Relaxed structures from a DFT study of Si on Hf's site next to Y on Hf's site in HfO2 (P21/c)

They can include metastable forms, forms that only their symmetry keeps from distorting, and reference structures, such as a clean host or a free molecule. Many lattices were held, and may come from another functional. Learned potentials proposed many of the starting structures, and made any amorphous part.

A supercell with the defect (94 Hf, 192 O, 1 Si and 1 Y atoms, charge -1), relaxed in r2SCAN:
288
Lattice="11.9564 0 -10.4611 -14.476 -5.1816 -5.2033 -8.4978 10.3633 -10.4339" pbc="T T T"
Hf -10.131 5.397 -24.568
O -6.583 6.52 -23.605
O -11.198 3.915 -23.368
O -9.375 6.063 -22.68
O -4.273 6.051 -22.693
Hf -12.742 4.985 -22.38
Hf -7.675 4.95 -22.398
Hf -5.452 7.552 -21.967
O -8.832 3.45 -21.69
O -6.997 1.249 -20.992
O -7.018 6.436 -20.991
O -1.912 6.443 -21.037
O -6.51 3.925 -20.775
O -1.403 9.099 -20.802
O -11.544 3.965 -20.749
O -9.733 1.669 -20.074
O -4.702 1.721 -20.071
O -9.81 6.914 -20.068
O -4.699 6.898 -20.08
O 0.416 6.868 -20.099
Hf -13.151 2.767 -19.782
Hf -8.098 2.803 -19.803
Hf -2.996 2.801 -19.803
Hf -2.988 8.007 -19.805
Hf 2.136 8.01 -19.796
Hf -5.883 0.212 -19.357
Hf -10.978 5.399 -19.35
Hf -5.878 5.394 -19.358
Hf -0.834 5.401 -19.449
Hf -16.093 5.388 -19.346
O -14.376 4.32 -19.063
O -9.249 4.323 -19.068
O -4.158 4.308 -19.086
O 0.936 9.482 -19.074
O 2.881 6.649 -18.462
O -7.428 1.336 -18.373
O -2.329 1.328 -18.386
O -12.558 6.517 -18.373
O -7.444 6.519 -18.379
O -2.307 6.455 -18.446
O -6.933 -1.339 -18.156
O -12.051 3.838 -18.15
O -1.845 3.833 -18.169
O -1.899 9.086 -18.239
O -17.18 3.846 -18.139
O -6.942 3.851 -18.148
Si 1.26 4.521 -17.627
O 0.267 5.822 -17.566
O -10.23 0.872 -17.451
O -5.126 0.866 -17.459
O 0.001 0.89 -17.507
O -5.126 6.053 -17.467
O 5.107 6.051 -17.478
O -15.364 6.042 -17.436
O -10.244 6.048 -17.441
Hf -8.525 -0.216 -17.188
Hf -3.415 -0.226 -17.192
Hf -18.751 4.958 -17.173
Hf -13.639 4.954 -17.19
Hf -8.523 4.962 -17.177
Hf -3.408 4.966 -17.176
Hf -1.216 2.354 -16.765
Y -1.1 7.532 -16.779
Hf -11.419 2.363 -16.737
Hf -6.307 2.374 -16.746
Hf 3.865 7.522 -16.743
Hf -11.428 7.557 -16.745
Hf -6.308 7.557 -16.748
O 0.624 3.45 -16.555
O -4.581 -1.732 -16.48
O -14.811 3.447 -16.458
O -9.692 3.452 -16.462
O -4.58 3.458 -16.467
O -4.596 8.638 -16.474
O 0.67 8.668 -16.429
O -2.765 -3.927 -15.777
O 2.345 1.225 -15.779
O -7.872 1.259 -15.765
O -2.76 1.253 -15.787
O -12.992 6.437 -15.767
O -7.881 6.439 -15.771
O -12.996 1.253 -15.734
O -2.82 6.377 -15.723
O 2.43 6.493 -15.662
O -2.271 -1.252 -15.556
O -2.241 3.896 -15.559
O -7.383 -1.257 -15.548
O -17.619 3.925 -15.533
O -12.5 3.925 -15.546
O -7.383 3.923 -15.534
O -7.391 9.111 -15.549
O -2.317 9.149 -15.54
O 2.947 3.784 -15.363
O -5.563 -3.453 -14.851
O -0.452 -3.45 -14.86
O -0.424 1.722 -14.912
O 4.686 1.681 -14.878
O -15.8 1.734 -14.822
O -10.677 1.724 -14.84
O -5.559 1.727 -14.848
O -15.798 6.908 -14.836
O -10.686 6.917 -14.841
O -5.579 6.915 -14.848
O -0.396 6.861 -14.766
Hf -8.954 -2.376 -14.571
Hf -3.842 -2.368 -14.576
Hf 1.27 -2.377 -14.58
Hf -19.186 2.809 -14.556
Hf -14.071 2.807 -14.57
Hf -8.957 2.807 -14.567
Hf -3.839 2.814 -14.574
Hf 1.312 2.829 -14.55
Hf 6.377 2.808 -14.585
Hf -8.958 7.99 -14.575
Hf -3.828 7.98 -14.587
Hf -1.611 0.23 -14.152
Hf 3.472 5.396 -14.164
Hf -11.857 0.212 -14.128
Hf -6.741 0.22 -14.14
Hf 3.489 0.206 -14.15
Hf -16.98 5.402 -14.126
Hf -11.854 5.398 -14.142
Hf -6.739 5.404 -14.136
Hf -1.619 5.402 -14.133
O -10.129 -0.868 -13.859
O -5.016 -0.86 -13.863
O 0.101 -0.861 -13.869
O -15.251 4.321 -13.858
O -10.124 4.325 -13.863
O -5.019 4.315 -13.858
O 5.234 4.309 -13.857
O -5.021 9.493 -13.858
O -20.359 4.318 -13.844
O 0.087 4.281 -13.848
O -3.186 -3.812 -13.169
O -8.307 1.338 -13.156
O -3.19 1.337 -13.173
O 1.926 1.339 -13.17
O 7.027 1.333 -13.175
O -13.422 6.514 -13.163
O -8.313 6.517 -13.167
O -13.432 1.332 -13.143
O -3.203 6.522 -13.14
O 1.916 6.496 -13.104
O -12.936 -1.333 -12.92
O -7.813 -1.325 -12.937
O -2.696 -1.315 -12.944
O 2.407 -1.334 -12.946
O -18.049 3.845 -12.926
O -12.935 3.844 -12.946
O -2.715 3.842 -12.937
O 2.387 3.849 -12.882
O -7.823 3.852 -12.905
O -7.821 9.029 -12.939
O -11.105 0.867 -12.256
O -0.875 0.882 -12.261
O 4.229 0.864 -12.253
O 9.341 0.865 -12.262
O -6.002 -4.311 -12.239
O -16.232 0.861 -12.22
O -5.995 0.874 -12.242
O -11.113 6.042 -12.243
O -5.999 6.047 -12.243
O -0.911 6.018 -12.207
Hf -9.387 -0.227 -11.968
Hf -4.269 -0.213 -11.966
Hf 0.841 -0.213 -11.971
Hf 5.953 -0.218 -11.983
Hf -14.517 4.961 -11.977
Hf -9.395 4.968 -11.956
Hf -4.271 4.974 -11.965
Hf 0.832 4.965 -11.95
Hf -14.511 -0.22 -11.948
Hf -7.17 -2.806 -11.524
Hf -2.055 -2.794 -11.533
Hf -17.41 2.374 -11.511
Hf -12.303 2.355 -11.544
Hf -7.159 2.373 -11.522
Hf -2.062 2.377 -11.527
Hf 3.056 2.375 -11.526
Hf 8.167 2.371 -11.54
Hf -12.282 7.561 -11.533
Hf -7.177 7.554 -11.534
Hf -2.062 7.553 -11.527
O -0.336 -1.713 -11.256
O 4.767 -1.717 -11.257
O -10.571 3.446 -11.267
O 4.78 3.452 -11.259
O -10.567 8.64 -11.258
O -10.566 -1.722 -11.245
O -5.446 -1.716 -11.247
O -0.345 3.448 -11.236
O -15.685 3.453 -11.242
O -5.457 3.468 -11.239
O -5.451 8.635 -11.248
O -8.744 -3.904 -10.553
O -8.74 1.248 -10.556
O -3.635 1.261 -10.554
O 1.478 1.256 -10.556
O 6.594 1.252 -10.563
O -8.741 6.434 -10.576
O -3.626 -3.897 -10.546
O -13.866 1.256 -10.537
O -3.633 6.438 -10.542
O -13.385 3.921 -10.35
O -13.371 -1.26 -10.317
O 1.97 -1.257 -10.339
O -8.25 -1.246 -10.321
O -3.134 -1.247 -10.332
O -3.145 3.929 -10.326
O 1.968 3.919 -10.313
O -8.251 9.104 -10.326
O -8.279 3.911 -10.236
O -11.517 1.631 -9.706
O -11.545 -3.452 -9.618
O -6.431 -3.447 -9.623
O -6.428 1.718 -9.634
O -1.325 1.722 -9.63
O 3.794 1.724 -9.633
O -6.424 6.89 -9.644
Hf -9.81 -2.378 -9.351
Hf -4.704 -2.375 -9.352
Hf 0.406 -2.374 -9.357
Hf -9.821 2.718 -9.413
Hf 0.398 2.805 -9.352
Hf -14.937 -2.382 -9.339
Hf -4.719 2.82 -9.344
Hf -12.722 0.198 -8.912
Hf -7.588 0.219 -8.889
Hf -2.5 0.216 -8.915
Hf 2.61 0.218 -8.921
Hf 7.725 0.212 -8.924
Hf -2.495 5.402 -8.916
Hf -7.634 5.467 -8.883
O -11.197 4.076 -8.692
O -16.104 -0.863 -8.63
O -10.99 -0.872 -8.628
O -5.88 -0.858 -8.633
O -0.773 -0.861 -8.646
O 4.295 -0.885 -8.649
O -5.942 4.277 -8.6
O -0.772 4.319 -8.64
O 6.157 1.356 -7.951
O -9.175 -3.842 -7.932
O -4.069 1.341 -7.94
O 1.039 1.337 -7.94
O -9.145 1.391 -7.934
O -4.069 6.513 -7.941
O -13.792 -1.339 -7.706
O -8.681 -1.323 -7.707
O -3.574 -1.331 -7.72
O 1.532 -1.333 -7.724
O -3.58 3.851 -7.721
O -9.101 4.005 -7.528
O -11.978 -4.317 -7.006
O -6.874 0.883 -7
O -1.758 0.863 -7.016
O 3.356 0.869 -7.028
Hf 5.087 -0.218 -6.754
Hf -10.253 -0.225 -6.732
Hf -5.157 -0.201 -6.735
Hf -0.032 -0.216 -6.746
Hf -5.155 4.965 -6.736
Hf -13.152 -2.811 -6.289
Hf -8.038 -2.812 -6.299
Hf -2.931 2.376 -6.307
Hf 2.188 2.372 -6.312
Hf -8.093 2.427 -6.233
O -11.432 -1.712 -6.017
O -6.316 -1.727 -6.028
O -1.203 -1.727 -6.037
O -6.348 3.469 -6.015
O -1.204 3.45 -6.034
O -9.613 -3.929 -5.322
O -4.489 1.258 -5.328
O 0.617 1.256 -5.332
O -9.115 -1.272 -5.097
O -4.006 -1.252 -5.111
O -4.013 3.919 -5.109
O -2.185 1.731 -4.408
Hf -5.57 -2.379 -4.137
Hf -3.359 0.218 -3.698
Hf 1.762 0.214 -3.701
O -6.749 -0.879 -3.408
O -1.631 -0.857 -3.43
O 0.186 1.335 -2.722
O -4.432 -1.335 -2.508
Hf -0.892 -0.216 -1.527

A supercell with the defect (95 Hf, 192 O and 1 Y atoms, charge -1), relaxed in r2SCAN:
288
Lattice="11.9564 0 -10.4611 -14.476 -5.1816 -5.2033 -8.4978 10.3633 -10.4339" pbc="T T T"
Hf -10.128 5.395 -24.577
O -6.583 6.517 -23.602
O -11.199 3.839 -23.408
O -9.385 6.041 -22.678
O -4.275 6.041 -22.679
Hf -12.77 4.955 -22.403
Hf -7.66 4.964 -22.405
Hf -5.445 7.556 -21.969
O -8.81 3.441 -21.699
O -7.01 1.252 -20.991
O -7.015 6.437 -20.992
O -1.902 6.437 -20.999
O -6.515 3.927 -20.771
O -11.554 3.98 -20.834
O -1.408 9.107 -20.783
O -9.807 1.734 -20.058
O -4.703 1.729 -20.069
O -9.819 6.906 -20.068
O -4.705 6.912 -20.07
O 0.408 6.912 -20.081
Y -13.204 2.774 -19.772
Hf -8.092 2.809 -19.791
Hf -2.979 2.809 -19.798
Hf -2.979 7.992 -19.8
Hf 2.136 7.991 -19.812
Hf -5.876 0.216 -19.358
Hf -11.001 5.387 -19.354
Hf -5.88 5.399 -19.359
Hf -0.759 5.398 -19.364
Hf -16.106 5.407 -19.332
O -9.257 4.324 -19.079
O -4.154 4.321 -19.093
O 0.975 9.522 -19.129
O -14.405 4.421 -19.032
O -7.436 1.335 -18.38
O -2.334 1.335 -18.386
O -12.557 6.534 -18.367
O -7.449 6.52 -18.382
O -2.333 6.515 -18.393
O 2.782 6.515 -18.408
O -6.941 -1.339 -18.161
O -6.951 3.847 -18.157
O -1.841 3.845 -18.167
O -1.859 9.038 -18.182
O -17.188 3.845 -18.144
O -12.016 3.895 -18.084
O -10.192 0.885 -17.452
O -5.134 0.861 -17.456
O -0.024 0.862 -17.467
O -5.147 6.041 -17.463
O -0.014 6.037 -17.477
O 5.102 6.045 -17.482
O -10.233 6.063 -17.454
O -15.385 6.068 -17.413
Hf -8.513 -0.217 -17.177
Hf -3.41 -0.216 -17.188
Hf -18.751 4.965 -17.169
Hf -13.647 4.974 -17.177
Hf -8.528 4.968 -17.182
Hf -3.418 4.967 -17.189
Hf 1.711 4.956 -17.197
Hf -1.196 2.376 -16.752
Hf -1.2 7.553 -16.762
Hf 3.921 7.562 -16.763
Hf -11.416 2.373 -16.734
Hf -6.31 2.376 -16.746
Hf -11.421 7.555 -16.743
Hf -6.31 7.557 -16.747
O 0.489 8.663 -16.582
O -4.58 -1.73 -16.478
O -4.585 3.45 -16.475
O -14.811 3.451 -16.458
O -9.687 3.457 -16.456
O 0.529 3.451 -16.478
O -4.596 8.644 -16.477
O -2.766 -3.926 -15.777
O 2.348 1.247 -15.781
O -7.87 1.255 -15.761
O -2.768 1.254 -15.775
O -12.99 6.447 -15.756
O -7.881 6.439 -15.767
O -2.846 6.43 -15.791
O 2.431 6.363 -15.815
O -12.999 1.258 -15.736
O -2.272 -1.257 -15.554
O -2.276 3.918 -15.557
O -2.286 9.115 -15.559
O -7.383 -1.258 -15.545
O -17.614 3.927 -15.534
O -12.507 3.923 -15.517
O -7.38 3.927 -15.544
O 2.845 3.889 -15.549
O -7.389 9.11 -15.548
O -0.457 -3.452 -14.855
O -5.569 -3.446 -14.852
O -0.457 1.722 -14.856
O 4.662 1.723 -14.859
O -0.573 6.872 -14.905
O -15.799 1.727 -14.834
O -10.676 1.724 -14.836
O -5.568 1.729 -14.844
O -15.802 6.921 -14.82
O -10.681 6.909 -14.839
O -5.58 6.918 -14.844
Hf -8.958 -2.375 -14.568
Hf -3.843 -2.376 -14.575
Hf 1.268 -2.376 -14.58
Hf -19.183 2.808 -14.557
Hf -14.07 2.807 -14.559
Hf -8.954 2.809 -14.568
Hf -3.847 2.804 -14.575
Hf 1.27 2.805 -14.576
Hf 6.389 2.803 -14.59
Hf -8.957 7.988 -14.571
Hf -3.84 7.984 -14.583
Hf -11.857 0.218 -14.124
Hf -6.741 0.216 -14.132
Hf -1.629 0.215 -14.141
Hf 3.485 0.215 -14.147
Hf -16.969 5.399 -14.12
Hf -11.858 5.397 -14.128
Hf -6.742 5.4 -14.136
Hf -1.647 5.388 -14.146
Hf 3.505 5.386 -14.142
O -10.13 -0.862 -13.856
O -5.014 -0.861 -13.865
O 0.097 -0.863 -13.87
O -10.131 4.318 -13.853
O -5.016 4.322 -13.865
O 0.097 4.314 -13.864
O 5.225 4.309 -13.871
O -5.019 9.501 -13.863
O -20.354 4.321 -13.846
O -15.245 4.322 -13.848
O -3.192 -3.843 -13.167
O -8.312 1.335 -13.153
O -3.198 1.33 -13.165
O 1.912 1.322 -13.169
O 7.029 1.333 -13.176
O -8.314 6.517 -13.157
O -3.205 6.512 -13.157
O -13.428 1.336 -13.139
O 1.985 6.432 -13.086
O -13.427 6.516 -13.147
O -12.933 -1.335 -12.929
O -7.819 -1.332 -12.936
O -2.706 -1.336 -12.941
O 2.409 -1.338 -12.948
O -18.044 3.846 -12.922
O -12.935 3.847 -12.92
O -7.819 3.846 -12.934
O -2.72 3.833 -12.934
O 2.416 3.819 -12.947
O -7.819 9.027 -12.94
O 9.339 0.86 -12.256
O -5.995 -4.298 -12.249
O -16.229 0.861 -12.219
O -11.116 0.862 -12.225
O -6 0.864 -12.235
O -0.888 0.86 -12.241
O 4.226 0.86 -12.246
O -11.117 6.04 -12.226
O -6.004 6.041 -12.234
O -0.878 6.051 -12.249
Hf -9.389 -0.217 -11.957
Hf -4.273 -0.217 -11.964
Hf 0.837 -0.219 -11.97
Hf 5.953 -0.218 -11.978
Hf -9.39 4.965 -11.957
Hf -4.278 4.965 -11.963
Hf 0.85 4.969 -11.969
Hf -14.503 -0.215 -11.949
Hf -14.504 4.966 -11.948
Hf -7.172 -2.806 -11.524
Hf -2.065 -2.814 -11.526
Hf -17.403 2.376 -11.507
Hf -12.29 2.375 -11.513
Hf -7.175 2.374 -11.522
Hf -2.059 2.373 -11.527
Hf 3.055 2.37 -11.535
Hf 8.169 2.373 -11.542
Hf -12.288 7.555 -11.516
Hf -7.174 7.557 -11.525
Hf -2.056 7.554 -11.533
O -5.451 -1.717 -11.251
O -0.337 -1.731 -11.26
O 4.779 -1.73 -11.267
O -0.338 3.448 -11.253
O -5.449 3.451 -11.252
O 4.781 3.452 -11.264
O -10.558 8.628 -11.256
O -5.448 8.634 -11.252
O -10.565 -1.728 -11.247
O -10.561 3.449 -11.246
O -15.674 3.45 -11.238
O -8.752 -3.915 -10.551
O -3.632 1.257 -10.55
O 1.482 1.255 -10.557
O 6.597 1.255 -10.565
O -3.631 6.437 -10.55
O -3.649 -3.907 -10.549
O -13.859 1.255 -10.534
O -8.744 1.258 -10.544
O -8.741 6.437 -10.55
O -13.366 -1.255 -10.317
O -3.135 -1.251 -10.331
O 1.973 -1.257 -10.338
O -8.257 -1.247 -10.325
O -13.366 3.924 -10.315
O -8.252 3.926 -10.324
O -3.139 3.927 -10.328
O 1.977 3.926 -10.336
O -8.248 9.108 -10.336
O -11.55 -3.45 -9.617
O -6.452 -3.422 -9.62
O -11.548 1.728 -9.616
O -6.435 1.731 -9.623
O -1.322 1.728 -9.626
O 3.792 1.73 -9.633
O -6.432 6.911 -9.627
Hf -4.709 -2.376 -9.353
Hf 0.399 -2.377 -9.361
Hf -4.707 2.807 -9.353
Hf 0.403 2.808 -9.361
Hf -14.935 -2.375 -9.339
Hf -9.82 -2.375 -9.348
Hf -9.82 2.805 -9.347
Hf -12.72 0.216 -8.903
Hf -7.606 0.217 -8.909
Hf -2.496 0.215 -8.916
Hf 2.618 0.216 -8.923
Hf 7.737 0.218 -8.93
Hf -7.605 5.402 -8.911
Hf -2.493 5.399 -8.917
O 4.337 -0.863 -8.657
O -16.104 -0.861 -8.628
O -10.995 -0.861 -8.635
O -5.88 -0.855 -8.637
O -0.769 -0.861 -8.647
O -10.992 4.313 -8.642
O -5.878 4.318 -8.642
O -0.767 4.321 -8.645
O 6.159 1.339 -7.955
O -9.196 -3.836 -7.925
O -9.179 1.336 -7.931
O -4.064 1.338 -7.939
O 1.047 1.337 -7.946
O -4.062 6.517 -7.94
O -13.795 -1.336 -7.705
O -8.684 -1.33 -7.712
O -3.568 -1.327 -7.717
O 1.541 -1.333 -7.726
O -8.678 3.844 -7.712
O -3.568 3.846 -7.718
O -11.983 -4.322 -7.003
O -6.866 0.862 -7.01
O -1.753 0.862 -7.016
O 3.358 0.865 -7.027
Hf 5.087 -0.214 -6.754
Hf -10.255 -0.216 -6.734
Hf -5.142 -0.217 -6.74
Hf -0.027 -0.216 -6.747
Hf -5.141 4.966 -6.742
Hf -13.152 -2.808 -6.292
Hf -8.049 -2.798 -6.291
Hf -8.041 2.373 -6.293
Hf -2.925 2.375 -6.306
Hf 2.188 2.374 -6.313
O -11.426 -1.73 -6.022
O -6.317 -1.72 -6.02
O -1.199 -1.725 -6.033
O -6.312 3.452 -6.025
O -1.199 3.451 -6.035
O -9.613 -3.926 -5.315
O -4.493 1.256 -5.328
O 0.617 1.257 -5.334
O -9.122 -1.255 -5.095
O -4.001 -1.253 -5.107
O -4 3.924 -5.107
O -2.186 1.73 -4.405
Hf -5.572 -2.375 -4.129
Hf -3.357 0.215 -3.695
Hf 1.758 0.215 -3.701
O -6.744 -0.86 -3.414
O -1.631 -0.86 -3.425
O 0.184 1.336 -2.722
O -4.433 -1.336 -2.497
Hf -0.891 -0.218 -1.525
